First-principles data

With r2SCAN-D4//ωB97X-D3(BJ), we obtain for the gas-phase ion-pair formation e⁻ + FeCpH → FeCp⁺ + H⁻ + e⁻ (remark: not checked against measurements) a thermochemical onset at 0 K of 9.08 eV.
With r2SCAN+rVV10 with HSE06 band edges, we obtain for oxygen at an interstitial site in alpha-germanium selenide (Pnma, No. 62) (remark: a lower state may be missing; a further charge may be stable) a most positive stable charge state of 0.00 e and a lowest stable charge state q of -2 e.
With r²SCAN, we obtain for an O atom (bonded to 2 In and 1 Ga at 1.88 to 2.16 Å) in amorphous In-Ga-O with In:Ga = 2:1 (defect-free, quenched sample 1) (remark: such values missed their lab check; a learned potential made the glass) an oxygen-17 quadrupolar coupling C_Q of 5.29 MHz and a quadrupole asymmetry parameter η of 0.73.
With HSE06, we obtain for an O atom (bonded to 2 Si at 1.59 to 1.67 Å with an angle of 138°; 3.4 Å from the defect's centre; 0.8 Å into the amorphous SiO2 from the Si0.75Ge0.25/SiO2 interface at the channel's lower face) at a Si dangling bond (backed by two Ge and one Si) (charge -1; 0.3 Å into the Si0.75Ge0.25 from the Si0.75Ge0.25/SiO2 interface at the channel's lower face) in a stack of HfO2/SiO2 on Si0.75Ge0.25(001) pseudomorphically strained to Si (remark: one small model of the interface; the alloy is an ordered stand-in) an IAO atomic charge of oxygen in the electronic ground state of -0.91 e.
Calculations on an O atom (neighbours Zn at 1.93 Å (which has 3 O), In at 2.09 Å (4 O), In at 2.09 Å (5 O); 2.86 Å from the defect) at an O vacancy holding one H (charge +1; as H on metal; the missing O was bonded to 2 In, 1 Ga and 1 Zn; nearest metals Zn at 2.1 Å, Ga at 2.2 Å, In at 2.6 Å, In at 2.7 Å and Ga at 3.3 Å) in amorphous InGaZnO4 of low density (4.75 g/cm³) with r²SCAN (remark: not checked against measurements; a learned potential made the glass; without the cell's charged background, about 0.2 eV higher per unit of positive charge; with the core hole its sign may differ) yield an initial-state contribution to the O 1s binding energy shift from the average over O atoms in the defect-free film of 0.73 eV and a defect-induced initial-state shift in the O 1s binding energy of the same atom of 0.76 eV.
With rev-vdW-DF2//r2SCAN+rVV10, we obtain for the reaction O-H* + MoO2Cl2 → O-MoO2Cl* + HCl at a full inhibitor layer of acetylacetone (enol) (bound by Hacac + OH* → C5H7O2* + H2O; 0.7 per nm²) on methylated amorphous SiO2 with 2.8 Si-CH3/nm² and 1.4 OH/nm² (model of SiOCH) (1.45 nm² cell) (remark: not checked against measurements; one patch of a glass that a learned potential made; the slab may have a lower form) a ΔE‡ relative to the separated reactants of 1.40 eV, an E_a from the adsorbed state of 1.81 eV, an energy change of reaction from isolated reactants to adsorbed products of 0.39 eV and an overall reaction energy, separated reactants to separated products of 0.79 eV.
Calculations on the gas-phase dissociative ionization e⁻ + Hf(NH2)(NMe2)2 → Hf(NMe2)2⁺ + NH2 + 2 e⁻ with PBE0-D3(BJ)//ωB97X-D3(BJ) (remark: not checked against measurements) yield a thermochemical onset at 0 K of 9.94 eV.
With rev-vdW-DF2, we obtain for the reaction Ti(C2H5)CpCl2* → TiCpCl2* + C2H5* on Al-terminated Al3Ti(110) (remark: this method puts whole depositions too far uphill; a bond is so stretched that an adsorbate may be little more than its pieces) a reaction energy relative to isolated adsorbed species, without coadsorbate interactions of -0.64 eV.